DFT results

Formula; Space group; System; Theory; Remark; Result
adsorbate-free m-ZrO₂(-111); -; etch step CF4(g) → CF3 (on 1 O) + F (on 1 Zr) (CF4 breaking its C-F bond), 1.33 nm² cell; ωB97M-V//r2SCAN+rVV10; not checked against measurements; "reactant adsorption energy before reaction (negative means binding) -0.38 eV; ΔE from the separated reactants to the product -2.22 eV"
electron-induced ion-pair dissociation of gaseous Fe(CO)₃ into CO⁺ and Fe(CO)₂⁻; -; -; r2SCAN-D4//ωB97X-D3(BJ); "not checked against measurements; a ground state's spin is unsure"; E_th (thermochemical, 0 K) 14.79 eV
aqueous cleavage of the Si-Si bond of Si(OSiH3)(SiH3)2-SiH3 (a cluster model of silicon under its native oxide) by water; -; 3 further explicit waters, in pure water, associative path; PBE0-D3(BJ)/SMD//B3LYP-D4; "this method missed its lab check; a lower path may exist"; "Gibbs free energy barrier at 25 °C (largest rise from the reactants or any preceding minimum) 107.4 kJ/mol; lg(k/s⁻¹) per bond from Eyring theory in pure H2O at 25 °C -6.0"
interstitial O near the interface of amorphous Al2O3 on amorphous InGaZnO4; -; 2.3 Å into the amorphous Al2O3 from interface 1, bonded to 1 Al + 1 In + 1 O at charge +1, bonded to 2 Al + 1 In at charge -2; TASK; "one site in one model; includes a wider rearrangement of the stack; the defect moves or rebonds away from this site; not converged with the cell's size; the same calculation in HSE06 missed its lab check"; "effective correlation energy U_eff at charge state 0 0.53 eV; effective correlation energy U_eff at charge state -1 0.11 eV"
solid Hf2(NMe2)8; -; molecular crystal, space group C2/c, 2 formula units per primitive cell; rev-vdW-DF2; "this method missed its lab check on differences between like compounds; melting and decomposition are ignored; this method overstates metal-organics' vapor pressures, on average over tenfold; a very soft mode may overstate the entropy and pressure; this functional's sublimation energies depend on the pseudopotentials"; "log₁₀(P_sat/Pa) at -50 °C -2.6; log₁₀(P_sat/Pa) at 0 °C 1.7; log₁₀(P_sat/Pa) at 25 °C 3.2; log₁₀(P_sat/Pa) at 50 °C 4.6; sublimation temperature at 1 Torr vapor pressure 280 K"
a vacancy of S beside a vacancy of S across the layer in free-standing monolayer 1T-HfS2; -; -; HSE06 hybrid DFT; "depends on the cell's size; not checked against measurements"; "neutral defect formation energy (α-sulfur reference) 8.13 eV; formation energy at q = 0 under hafnium-rich conditions 2.81 eV; formation energy at q = 0 under sulfur-rich conditions 8.13 eV"
SnMe4 adsorbed on hydroxylated α-Al2O3(0001), with 15.3 bridging OH per nm²; -; coverage 0.73 per nm², intact; HSE06-D3//r2SCAN+rVV10; not checked against measurements; adsorption energy (negative if bound) -0.63 eV
electron-impact cracking of YCl₂(NCO) gas to YCl(NCO)⁺ + Cl + 2e⁻; -; -; r2SCAN-D4//ωB97X-D3(BJ); not checked against measurements; E_th (thermochemical, 0 K) 11.70 eV
amorphous HfO₂ surface with an OH density of 6.7 nm⁻²; -; "reaction O-H* + Hf(NMe2)4 → O-Hf(NMe2)3* + HNMe2 (Hf(NMe2)4 = tetrakis(dimethylamido)hafnium) at a full inhibitor layer of pivalic acid (bound by tBuCOOH + OH* → C5H9O2* + H2O; 3.3 per nm²), less one molecule per cell,, 1.19 nm² cell, gas at 10 Pa"; transition-state theory on ωB97M-V//r2SCAN+rVV10; "not checked against measurements; one patch of a glass that a learned potential made; with estimated vibrations"; "log10(net TOF / s⁻¹) at 150 °C, without competing reactions -5.2; log10(net TOF / s⁻¹) at 250 °C, without competing reactions -5.6; log10(net TOF / s⁻¹) at 350 °C, without competing reactions -5.9"
W(110)/amorphous Al₂O₃/W(110) stack; -; model's 68 O atoms bonded to three Al in the amorphous Al2O3 in a stack; PBEsol on r2SCAN geometries; "atoms' shifts narrowly missed their lab check; one small model of the interface; the stack has a lower, rebuilt form; the shift's zero is unsure by a few tenths of an eV"; "average O 1s binding energy shift without final-state screening, with zero at the mean line in amorphous Al₂O₃ at a distance of 3 to 5.5 Å from the metal -0.06 eV; minimum O 1s initial-state CLS with respect to the average line position 3–5.5 Å from the metal in a-Al₂O₃ -0.66 eV; maximum initial-state O 1s core-level shift relative to the mean line in amorphous Al₂O₃ 3 to 5.5 Å from the metal 0.66 eV"
amorphous In-Ga-Zn-O (In:Ga:Zn = 2:1:1); -; "O atom (neighbours Ga at 1.91 Å (which has 4 O), Zn at 1.99 Å (4 O), Zn at 2.09 Å (4 O), In at 2.24 Å (5 O); 2.89 Å from the defect) at an O vacancy (charge +1; the missing O was bonded to 2 In and 2 Zn; nearest metals Zn at 2.2 Å, In at 2.2 Å, In at 2.3 Å, Zn at 2.5 Å and Zn at 3.5 Å)"; LAK on r2SCAN geometries; "not checked against measurements; a learned potential made the glass; it may ionize in a larger cell; this form is never the stable one in HSE06"; "¹⁷O isotropic hyperfine coupling constant -58.6 MHz; smallest-magnitude ¹⁷O A-tensor principal component -52.2 MHz; principal ¹⁷O hyperfine coupling constant of intermediate magnitude -52.5 MHz; largest-magnitude principal component of the oxygen-17 hyperfine interaction -71.2 MHz"
H₃O⁺-assisted hydrolysis of Si(CH₃)(NH₂)₂–NHSiH₃ (a cluster mimicking SiCN) at the Si–N bond in water; -; 3 further explicit waters, etchant at 1 mol/L, associative path; ωB97M-V/SMD//B3LYP-D4; this method missed its lab check; "electronic energy of the reactant complex relative to the isolated reactants -95.4 kJ/mol; TS1 electronic energy relative to the free reactants (Si-O bond forms) -87.2 kJ/mol; electronic energy of the first intermediate (adduct) relative to the separated reactants -98.9 kJ/mol; electronic energy of the second transition state (hydrogen transfer) with respect to the isolated reactants -81.5 kJ/mol; electronic energy of the second reaction intermediate (adduct) measured from the reactants at infinite separation -81.5 kJ/mol; electronic energy of TS3 (H transfer) relative to the separated reactants -77.6 kJ/mol"
C vacancy near the interface of SiO2 on 4H-SiC(11-20); -; 3.8 Å into the 4H-SiC from interface 1, at a site bonded to 4 Si, Fermi level at the VBM of 4H-SiC, against graphite; r2SCAN meta-GGA; "one site in one model; not checked against measurements"; "formation energy, charge state +2 2.42 eV; formation energy, charge state +1 3.54 eV; formation energy, charge state 0 4.94 eV; formation energy, charge state -1 7.30 eV; formation energy, charge state -2 9.73 eV"
amorphous oxide of In and Ga in the atomic ratio 1:1; -; "Ga atom (bonded to 5 O; 3.51 Å from the defect) at an O vacancy (charge 0; the missing O was bonded to 3 In and 1 Ga; nearest metals Ga at 1.7 Å, In at 2.0 Å, In at 2.5 Å, In at 2.7 Å and In at 3.2 Å)"; r2SCAN meta-GGA; "not checked against measurements; a learned potential made the glass; it may ionize in a larger cell; with the core hole its sign may differ"; "initial-state Ga 1s binding energy relative to the average for gallium in the defect-free film -0.05 eV; initial-state contribution to the Ga 1s binding energy shift, referenced to the same atom with no defect present -0.01 eV"
cubic ScAl; Pm-3m; disorder due to antisite defects, long-range order parameter 0.75, where 1 is ordered and 0 random; DFT (PBEsol); run without spin, though such a defect may be magnetic; "density of states at the Fermi level 0.77 states/(eV atom); energy per atom relative to the perfect crystal 0.094 eV atom⁻¹"
a-SiO₂ surface at a coverage of 4.1 Si-CH₃ nm⁻²; -; etch step (*O)3Si(CH3) + HCl(g) → (*O)2SiCl(CH3) + *OH (HCl breaking the Si-O back bond), at the Si that starts bonded to O at 1.62, O at 1.64, O at 1.67 and C at 1.85 Å, whose 1.62 Å bond breaks, 1.45 nm² cell; r2SCAN+rVV10; "one patch of a glass that a learned potential made; one site of one small amorphous model; the saddle covers only part of the step; so low a frequency is only rough"; lower limit of the transition-state imaginary vibrational frequency 107 cm^-1